gas-phase dissociative electron attachment e⁻ + InMe3(NCMe) → InMe2(NCMe)⁻ (as loosely held pieces) + CH3, NCMe: acetonitrile
functional: ωB97M-V//ωB97X-D3(BJ)
remark: not checked against measurements
0 K thermochemical threshold energy: 1.55 eV

gas-phase dissociative ionization e⁻ + acnac → CH3C(O)CHC(CH3)N⁺ (rearranged) + CH3 + 2 e⁻, parent molecule: the neutral radical of the 4-methylamino-3-penten-2-onato ligand
functional: CCSD(T)//ωB97X-D3(BJ)
remark: not checked against measurements
0 K thermochemical threshold energy: 8.90 eV

gas-phase dissociative ionization e⁻ + HfCl4(OMe2) → HfCl3(OMe2)⁺ + Cl + 2 e⁻
functional: ωB97M-V//ωB97X-D3(BJ)
remark: not checked against measurements
0 K thermochemical threshold energy: 10.70 eV

gas-phase dissociative electron attachment e⁻ + GaH2(OiPr) → GaH2 + OiPr⁻
functional: CCSD(T)//ωB97X-D3(BJ)
remark: not checked against measurements
0 K thermochemical threshold energy: 2.40 eV

the gas-phase ion-pair formation e⁻ + F3NO → NF3⁺ + O⁻ + e⁻
functional: CCSD(T)//ωB97X-D3(BJ)
remark: not checked against measurements
0 K thermochemical threshold energy: 14.01 eV

gas-phase dissociative electron attachment e⁻ + WEtF5 → WEtF4⁻ + F
functional: B2GP-PLYP-D3(BJ)//ωB97X-D3(BJ)
remark: not checked against measurements
0 K thermochemical threshold energy: 2.42 eV

electron-induced heterolytic cleavage InBr2I → InBr2⁺ + I⁻ in the gas phase
functional: ωB97M-V//ωB97X-D3(BJ)
remark: not checked against measurements
0 K thermochemical threshold energy: 7.40 eV

electron-induced heterolytic cleavage CClBr2 → CClBr⁺ + Br⁻ in the gas phase
functional: CCSD(T)//ωB97X-D3(BJ)
remark: not checked against measurements
0 K thermochemical threshold energy: 7.93 eV

the gas-phase dissociative ionization e⁻ + InHEt → InEt⁺ + H + 2 e⁻
functional: r2SCAN-D4//ωB97X-D3(BJ)
remark: not checked against measurements
0 K thermochemical threshold energy: 8.35 eV

electron-induced loss of a singly charged chlorine cation from gas-phase RuHCl leaving neutral RuH and 2 free electrons
functional: CCSD(T)//ωB97X-D3(BJ)
remark: not checked against measurements; a ground state's spin is unsure
0 K thermochemical threshold energy: 16.44 eV

gas-phase dissociative electron attachment e⁻ + EtCOOH → CH3CH2CO2 + H⁻, parent molecule: propionic acid
functional: B2GP-PLYP-D3(BJ)//ωB97X-D3(BJ)
remark: not checked against measurements
0 K thermochemical threshold energy: 4.12 eV

e + W(CO)4(PH3) → PH3 + W(CO)4+ + 2e (dissociative ionization, gas phase)
functional: B2GP-PLYP-D3(BJ)//ωB97X-D3(BJ)
remark: not checked against measurements
0 K thermochemical threshold energy: 10.10 eV

gas-phase dissociative electron attachment e⁻ + SnCl2(OMe) → SnCl2⁻ + OCH3
functional: CCSD(T)//ωB97X-D3(BJ)
remark: not checked against measurements
0 K thermochemical threshold energy: -0.23 eV

electron-impact cracking of CHF=CH gas to C2HF⁺ + H + 2e⁻, parent molecule: 2-fluorovinyl radical
functional: PBE0-D3(BJ)//ωB97X-D3(BJ)
remark: not checked against measurements
0 K thermochemical threshold energy: 13.12 eV

gas-phase dissociative ionization e⁻ + SiF3(acac) → SiF3⁺ + acac + 2 e⁻, acac: acetylacetonato
functional: ωB97M-V//ωB97X-D3(BJ)
remark: not checked against measurements
0 K thermochemical threshold energy: 13.84 eV

electron-induced heterolytic cleavage PO2F → POF⁺ + O⁻ in the gas phase
functional: r2SCAN-D4//ωB97X-D3(BJ)
remark: not checked against measurements
0 K thermochemical threshold energy: 15.03 eV